Simulation summary

We ran transition-state theory on r2SCAN+rVV10 on the reaction O-H* + WCl5 → O-WCl4* + HCl at a full inhibitor layer of bis(dimethylamino)dimethylsilane (bound by SiMe2(NMe2)2 + H* → SiC4H12N* + C2H7N; 1.8 per nm²) on amorphous Al2O3 with 7.2 OH per nm² (1.11 nm² cell, gas at 10 Pa) (remark: not checked against measurements; from a constrained structure, not a true saddle; one patch of a glass that a learned potential made; the slab has a lower form; the top may be a constrained point on the way into the layer; with estimated vibrations) and found that its base-10 logarithm of the Arrhenius A factor for reaction from the adsorbed precursor state in s⁻¹ at 400 °C is 13.6 and its log k (base 10, k in s⁻¹) for the surface reaction from the adsorbed state at 400 °C is 8.9. We ran transition-state theory on r2SCAN+rVV10 on the reaction [C2H5S]* + HfCp(NMe2)3 → NMe2* + [C2H5S]Hf(C5H5)(NMe2)2 (HfCp(NMe2)3 = (cyclopentadienyl)tris(dimethylamido)hafnium) at a full inhibitor layer of diethyl sulfide (bound by Et2S → C2H5S* + C2H5*; 2.5 per nm²) on bare ruthenium(0001) (A = 1.57 nm², P = 10 Pa) (remark: not checked against measurements; with estimated vibrations) and found that its base-10 logarithm of the Arrhenius A factor for reaction from the adsorbed precursor state in s⁻¹ at 250 °C is 8.4 and its log k (base 10, k in s⁻¹) for the surface reaction from the adsorbed state at 250 °C is -18.9. When the reaction [C8H20NSi]* + HfCl4 → Cl* + [C8H20NSi]HfCl3* at a full inhibitor layer of butyl(dimethylamino)dimethylsilane (bound by SiMe2(nBu)(NMe2) → SiC8H20N* + ½ H2; 2.0 per nm²) on bare W(110) (1.48 nm² cell, gas at 10 Pa) is calculated with transition-state theory on r2SCAN+rVV10 (remark: not checked against measurements; from a constrained structure, not a true saddle; with estimated vibrations), the base-10 logarithm of the Arrhenius A factor for reaction from the adsorbed precursor state in s⁻¹ at 250 °C is 11.8 and the log k (base 10, k in s⁻¹) for the surface reaction from the adsorbed state at 250 °C is 2.0. When the reaction O-[C4H12NSi]* + WCl5 → O-WCl4* + [C4H12NSi]Cl at a full inhibitor layer of bis(dimethylamino)dimethylsilane (bound by SiMe2(NMe2)2 + H* → SiC4H12N* + C2H7N; 2.1 per nm²), less one molecule per cell, on amorphous SiO$_2$ with 4.1×10¹⁴ OH/cm² (A = 1.45 nm², P = 10 Pa) is calculated with transition-state theory on r2SCAN+rVV10 (remark: not checked against measurements; one patch of a glass that a learned potential made; the reference layer relaxed to a lower form; the slab has a lower form; with estimated vibrations), the base-10 logarithm of the Arrhenius A factor for reaction from the adsorbed precursor state in s⁻¹ at 400 °C is 13.2 and the log k (base 10, k in s⁻¹) for the surface reaction from the adsorbed state at 400 °C is -3.9. When the reaction C6H11* + H2 → C6H12 + H* at a full inhibitor layer of 3-hexyne (bound by hexyne + H* → C6H11*; 2.5 per nm²) on amorphous HfO$_2$ with 6.7×10¹⁴ OH/cm² (A = 1.19 nm², P = 10 Pa) is calculated with transition-state theory on r2SCAN+rVV10 (remark: this method missed its lab check on layers' densities and losses; a higher saddle may lie on the way; one patch of a glass that a learned potential made; with estimated vibrations), the base-10 logarithm of the Arrhenius A factor for reaction from the adsorbed precursor state in s⁻¹ at 250 °C is 11.7 and the log k (base 10, k in s⁻¹) for the surface reaction from the adsorbed state at 250 °C is -16.1. When the reaction O-[C4H12NSi]* + Ru(EtCp)2 → O-Ru(EtCp)* + [C4H12NSi]EtCp (Ru(EtCp)2 = bis(ethylcyclopentadienyl)ruthenium) at a full inhibitor layer of bis(dimethylamino)dimethylsilane (bound by SiMe2(NMe2)2 + H* → SiC4H12N* + C2H7N; 2.0 per nm²), less one molecule per cell, on OH- and NH-terminated β-Si$_3$N$_4$(0001) (6.0 OH/nm², 6.0 NH/nm²) (A = 1.50 nm², P = 10 Pa) is calculated with transition-state theory on r2SCAN+rVV10 (remark: not checked against measurements; from a constrained structure, not a true saddle; the slab has a lower form; with estimated vibrations), the base-10 logarithm of the Arrhenius A factor for reaction from the adsorbed precursor state in s⁻¹ at 250 °C is 13.2 and the log k (base 10, k in s⁻¹) for the surface reaction from the adsorbed state at 250 °C is -46.5. We ran transition-state theory on r2SCAN+rVV10 on the reaction SiPh(OMe)3 → C9H13O3Si* + H* (by C-H scission, with the H going to the surface's N; SiPh(OMe)3 = trimethoxy(phenyl)silane) on bare TiN(100) surface (A = 1.16 nm², P = 10 Pa) (remark: this method missed its lab check on sticking probabilities; crowded by its periodic images; with estimated vibrations) and found that its base-10 logarithm of the Arrhenius A factor for reaction from the adsorbed precursor state in s⁻¹ at 250 °C is 13.5 and its log k (base 10, k in s⁻¹) for the surface reaction from the adsorbed state at 250 °C is 1.0. We ran transition-state theory on r2SCAN+rVV10 on the reaction Hf(NMe2)4 → Hf(NMe2)3* + NMe2* (Hf(NMe2)4 = tetrakis(dimethylamido)hafnium) at a full inhibitor layer of butanethiol (bound by BuSH + OH* → C4H9S* + H2O; 4.1 per nm²) on amorphous MoO3 with 4.1 OH per nm² (a model of molybdenum's native oxide) (1.46 nm² cell, gas at 10 Pa) (remark: not checked against measurements; a lower path may exist; a surface atom is drawn up, over an unknown barrier; from a constrained structure, not a true saddle; includes a rearrangement of the surface; one patch of a glass that a learned potential made; the constraint may raise the top; the top lies beyond the product, and no barrier on the way was located; with estimated vibrations) and found that its base-10 logarithm of the Arrhenius A factor for reaction from the adsorbed precursor state in s⁻¹ at 250 °C is 9.9. When the reaction AlMe2(OiPr) → AlMe(OiPr)* + Me* (AlMe2(OiPr) = isopropoxodimethylaluminium) at a full inhibitor layer of acetic acid (bound by AcOH → C2H3O2* + ½ H2; 6.7 per nm²), less one molecule per cell, on bare copper(111) (A = 1.48 nm², P = 10 Pa) is calculated with transition-state theory on r2SCAN+rVV10 (remark: not checked against measurements; an unconfirmed saddle; the inhibitors move aside, over an unknown barrier; with estimated vibrations), the base-10 logarithm of the Arrhenius A factor for reaction from the adsorbed precursor state in s⁻¹ at 250 °C is 13.1 and the log k (base 10, k in s⁻¹) for the surface reaction from the adsorbed state at 250 °C is 4.4. When the reaction MoO2Cl2 → MoO2Cl* + Cl* at a full inhibitor layer of methanethiol (bound by MeSH → CH3S* + ½ H2; 7.8 per nm²) on bare molybdenum(110) (A = 1.54 nm², P = 10 Pa) is calculated with transition-state theory on r2SCAN+rVV10 (remark: not checked against measurements; an inhibitor lifts off the surface, over an unknown barrier; an unconfirmed saddle; includes a rearrangement of the surface; the adsorbed precursor is ionized, so this holds only at about one per cell; the inhibitors move aside, over an unknown barrier; with estimated vibrations), the base-10 logarithm of the Arrhenius A factor for reaction from the adsorbed precursor state in s⁻¹ at 400 °C is 11.5 and the log k (base 10, k in s⁻¹) for the surface reaction from the adsorbed state at 400 °C is 4.1.